1. clean Si-Co-Si trilayer-terminated CoSi₂(111), surface Co atom (bonded to 6 Si, and to C and Al of the adsorbate; 0.1 Å below the adsorbate-free surface's top heavy atom) beside intact adsorbed AlMe3, adsorption density 0.91 nm⁻²: r2SCAN on r2SCAN+rVV10 geometries (remark: at best metastable, as a reacted form is lower) Co Bader charge (ground state) -0.59 e, QTAIM charge of Co in the presence of the core hole, including the hole's charge -0.39 e
2. bare Co(0001), surface Co atom (bonded to 9 Co, and to Si of the adsorbate; level with the adsorbate-free surface's top heavy atom; one of 3 alike) beside reacted SiMe3Cl (split into C2H6Si (on Co), CH3 (on Co) and Cl (on Co)), coverage 1.19 per nm²: r2SCAN on r2SCAN+rVV10 geometries (remark: other products may be lower) Co Bader charge (ground state) -0.25 e, QTAIM charge of Co in the presence of the core hole, including the hole's charge -0.29 e, Co local magnetic moment (spin part, ground state) 1.55 μB, spin moment on the cobalt atom in the core-hole final state 0.34 μB, difference between the highest and lowest initial-state Co 2p3/2 shifts of like atoms 0.08 eV
3. bare a-InGaZnO₄, Co atom (bonded to 5 C and Co; one of 2 alike) of intact adsorbed dicobalt hexacarbonyl tert-butylacetylene, adsorption density 0.86 nm⁻²: r2SCAN on r2SCAN+rVV10 geometries (remark: one small patch, and a learned potential made the glass) Co Bader charge (ground state) 0.56 e, QTAIM charge of Co in the presence of the core hole, including the hole's charge 0.40 e, Bader electron gain ΔN of the adsorbate in response to core ionization (overestimates the transferred charge) 0.10, difference between the highest and lowest initial-state Co 2p3/2 shifts of like atoms 0.14 eV
4. adsorbate-free Ir(111), Co atom (bonded to 5 C, and to 3 Ir of the surface) of intact adsorbed CoCp2, adsorption density 0.98 nm⁻²: r2SCAN on r2SCAN+rVV10 geometries (remark: partly dissociated, with a bond stretched by over 18%) Co Bader charge (ground state) 0.55 e, QTAIM charge of Co in the presence of the core hole, including the hole's charge 0.38 e, Bader electron gain ΔN of the adsorbate in response to core ionization (overestimates the transferred charge) 1.03
5. nickel monosilicide (space group #62), interstitial cobalt diffusion, b is the shortest and c the longest lattice vector: r²SCAN Bader charge of Co in the lowest-energy configuration -0.68 e, local magnetic moment on Co in the most stable configuration 0.0 μB, relaxation volume in the lowest-energy state 12.0 Å^3, shortest Co–Si interatomic distance in the most stable configuration 2.22 Å, shortest Co–Ni interatomic distance in the most stable configuration 2.32 Å
6. ruthenium aluminide (space group #221), cobalt substitutional on aluminum: r²SCAN Co Bader charge 0.32 e, atomic magnetic moment of cobalt 2.12 μB, relaxation volume ΔV_rel -1.2 Å^3, minimum Co-Ru distance 2.55 Å, minimum Co-Al distance 3.00 Å
7. dimolybdenum carbide (space group #60), vacancy-assisted cobalt migration, replacing molybdenum, paired with a molybdenum vacancy, with a < c < b: r²SCAN Bader charge of Co in the lowest-energy configuration 0.39 e, local magnetic moment on Co in the most stable configuration 1.29 μB, relaxation volume in the lowest-energy state -8.1 Å^3, shortest Co–C interatomic distance in the most stable configuration 1.98 Å
8. platinum (space group #225), substitutional Co on the Pt site at the (111) intrinsic stacking fault: r²SCAN (remark: this method probably overstates the magnetism) cobalt Bader net charge at the nearest site to the fault plane 0.81 e, nearest-neighbor distance of Co on the site nearest the fault plane 2.744 Å, Bader charge of Co far from the fault 0.80 e, distance between Co and its closest neighboring atom, far from the fault 2.736 Å, V_rel (far from the fault) -2.8 Å^3
9. Co interstitial in a-InGaZnO₄, q = +3, average of the lowest-energy sites of the cells: r²SCAN (remark: a learned potential made the glass) net Bader charge of Co 1.56 e, total spin moment M_tot 2.7 μB
10. Co interstitial in a-Si₂N₂O, charge q = 0, average of all cells: r²SCAN (remark: a learned potential made the glass; the guest binds to a flaw of the glass in some cells) q_Bader(Co) at the starting point of migration 0.17 e, M_tot (initial state of migration) 1.7 μB, d_NN(Co) in the initial state of migration 1.93 Å, initial-state strain energy of the glass matrix for migration 2.79 eV
11. one Co atom on free-standing monolayer 1H-MoSe2 with two neighbouring empty Se columns, where it lands: r2SCAN+rVV10 net Bader charge of Co 0.19 e, minimum Co–Se distance 2.41 Å, minimum Co–Mo distance 2.44 Å
12. divanadium nitride (space group #162), cobalt interstitial: r²SCAN Co Bader charge -1.29 e, atomic magnetic moment of cobalt 0.0 μB, relaxation volume ΔV_rel 13.0 Å^3, minimum Co-V distance 2.04 Å
13. TiAlN2 (space group I41/amd), Co migration by the vacancy mechanism, an ordered alloy, on N's site, paired with a vacancy of N: r²SCAN Bader charge of Co in the lowest-energy configuration -2.30 e, local magnetic moment on Co in the most stable configuration 0.0 μB, relaxation volume in the lowest-energy state 9.4 Å^3, shortest Co–Ti interatomic distance in the most stable configuration 2.07 Å, shortest Co–Al interatomic distance in the most stable configuration 2.13 Å
14. titanium monocarbide (space group #225), interstitial cobalt diffusion: r²SCAN Bader charge of Co in the lowest-energy configuration 0.26 e, local magnetic moment on Co in the most stable configuration 1.20 μB, relaxation volume in the lowest-energy state 17.1 Å^3, shortest Co–C interatomic distance in the most stable configuration 1.91 Å, shortest Co–Ti interatomic distance in the most stable configuration 2.18 Å
15. niobium metal (space group #229), cobalt on a lattice site: r²SCAN Co Bader charge -0.89 e, atomic magnetic moment of cobalt 1.45 μB, relaxation volume ΔV_rel -7.0 Å^3, minimum Co-Nb distance 2.79 Å
16. tungsten carbide (space group #187), cobalt interstitial: r²SCAN Co Bader charge -0.30 e, atomic magnetic moment of cobalt 0.0 μB, relaxation volume ΔV_rel 12.9 Å^3, minimum Co-C distance 1.83 Å, minimum Co-W distance 2.32 Å